We ran PBEsol on HSE06 geometries on a Zr atom occupying an In lattice site paired with a missing In atom in cubic indium oxide (charge -1, spin 1/2, on the In site with 6 O at a mean 2.18 Å and the In site with 6 O at a mean 2.19 Å, about C1 symmetry, nucleus: In with 6 O at 2.06 to 2.30 Å, 2.3 Å from the atom with the most spin) (remark: this charge is never the stable one; the isotropic part lacks core polarization) and found that its isotropic ¹¹⁵In hyperfine coupling a is -131 MHz and its axial ¹¹⁵In hyperfine coupling b (A∥ = a + 2b) is -2.15 MHz.
We ran r²SCAN on HSE06 geometries on antisite P on the In sublattice in zinc-blende indium phosphide (charge +1, spin 1/2, about C3v symmetry, nucleus: In with 4 P at 2.56 to 2.57 Å, 10.51 Å from the atom with the most spin, mean of 3 alike) (remark: its structure isn't quite that of the measured centre; the isotropic part lacks core polarization; in a test radical the isotropic part was over 25% off the all-electron value) and found that its isotropic ¹¹⁵In hyperfine coupling a is 27.5 MHz and its axial ¹¹⁵In hyperfine coupling b (A∥ = a + 2b) is 1.09 MHz.